Calculated properties

LuNaO₂ (P6₃/mmc, hexagonal) by r2SCAN+rVV10 -> mean atomic volume 13 A^3/atom
ordered Cs₂.₅Rb₀.₅Au₂I (C2/m, monoclinic) by DD-r2SCANH -> calculated band-gap energy 4.4 eV
Ag₅Ti (P6̄2m, hexagonal), lattice fixed to that of ScAg₅ by DFT-r2SCAN -> ρ(300 K) 33 μΩ·cm
TiTa4Mo (C2/m), +1.5% uniaxial strain along [100] by DFT-HSE06 -> calculated band-gap energy 0.0 eV
LiFeO2 (C2/m) by DFT-PBEsol -> magnetic moment per atom 0.2 μB per atom
LaCoP (I41md), -1.6% biaxial strain in the (001) plane by DFT-HSE06 -> mean atomic volume 18 A^3/atom
VW2 (C2/m) by MS-B86bl -> DOS within ~0.2 eV of EF 0.510 states/eV per atom
Ni3Sn (I4/mmm) by AM05 -> (ρλ)_ab 12.42 10⁻¹⁶ Ω m², ρ × λ parallel to the c axis 6.039 10⁻¹⁶ Ω m², structural energy difference relative to the Pm3̄m form 21.37 meV atom⁻¹